Formula; Space group; System; Theory; Remark; Result
monoclinic zirconium dioxide; -; C at the O position, on O bonded to 3 Zr at 2.09 Å on average, magnetization 1 μB per cell at charge +3 and 2 μB per cell at charge +2; r2SCAN; "it has rearranged away from the named sites; one charge is never the lowest (negative U); the spin is unsure; one vibration describes it poorly; such values missed their lab check"; "Huang Rhys factor (charge +3, from the geometry of charge +2) 24; effective phonon energy (charge +3, along the +3/+2 configuration coordinate) 76 meV; effective phonon energy (charge +2, along the +3/+2 configuration coordinate) 32 meV"
alpha-Al2O3; R-3c; interstitial Cu, net spin 1 μB at charge 0 and 0 μB at charge -1, in a metastable form at charge 0; r2SCAN; "one charge is never the lowest (negative U); one vibration describes it poorly; from an extrapolated curve; such values missed their lab check"; Huang Rhys factor (charge -1, from the geometry of charge 0) 31
sinoite (disilicon dinitride oxide); -; F at the O position, μ_tot(q = +1) = 0 μB, μ_tot(q = 0) = 1 μB; HISS; "one charge is never the lowest (negative U); one vibration describes it poorly; such values missed their lab check"; "Huang Rhys factor (charge +1, from the geometry of charge 0) 50; effective phonon energy (charge +1, along the +1/0 configuration coordinate) 52 meV; effective phonon energy (charge 0, along the +1/0 configuration coordinate) 40 meV; emission width at 0 K (hole capture at charge 0) 0.65 eV"
HfZrO4 (HZO); Pc, monoclinic; Ge at the Hf position, μ_tot(q = 0) = 0 μB, μ_tot(q = -1) = 1 μB; HISS; "one charge is never the lowest (negative U); one vibration describes it poorly; from an extrapolated curve; such values missed their lab check"; Huang Rhys factor (charge -1, from the geometry of charge 0) 69
rock-salt magnesia; -; N at the O position, μ_tot(q = +2) = 1 μB, μ_tot(q = +1) = 2 μB; DD-r2SCAN; "one charge is never the lowest (negative U); one vibration describes it poorly; from an extrapolated curve; such values missed their lab check"; Huang Rhys factor (charge +2, from the geometry of charge +1) 18